Simulation summary

According to PBEsol (partly with r2SCAN force constants) + T-matrix and Boltzmann transport, chromium at the silicon position (Cr_Si) in 3C-SiC (N_defect = 1e20 cm^-3, charge state +2, free-carrier scattering omitted) (remark: the same calculation in r2SCAN missed its lab check on dopants that give free carriers; the defect's scattering is probably a little low; from a small supercell, whose images affect the defect strongly) has a mean phonon-defect scattering rate (2 THz) of 0.22 ns⁻¹, a mean phonon-defect scattering rate (3 THz) of 1.2 ns⁻¹, a mean phonon-defect scattering rate (4 THz) of 4.2 ns⁻¹, a mean phonon-defect scattering rate (6 THz) of 42 ns⁻¹, a mean phonon-defect scattering rate (8 THz) of 120 ns⁻¹ and a mean phonon-defect scattering rate (12 THz) of 110 ns⁻¹.
At the PBEsol (partly with r2SCAN force constants) + T-matrix and Boltzmann transport level, arsenic at the oxygen position (As_O) in beta-Ga2O3 (O site (CN = 3, 2 tetrahedral Ga neighbors), Q = +1, w/o free-carrier scattering, defect conc. 1E20/cm3) (remark: the same calculation in r2SCAN missed its lab check on dopants that give free carriers; the defect's scattering is probably a little low) shows a mean phonon-defect scattering rate (1.5 THz) of 8.9 ns⁻¹, a mean phonon-defect scattering rate (2 THz) of 71 ns⁻¹, a mean phonon-defect scattering rate (3 THz) of 110 ns⁻¹, a mean phonon-defect scattering rate (4 THz) of 110 ns⁻¹ and a mean phonon-defect scattering rate (6 THz) of 120 ns⁻¹.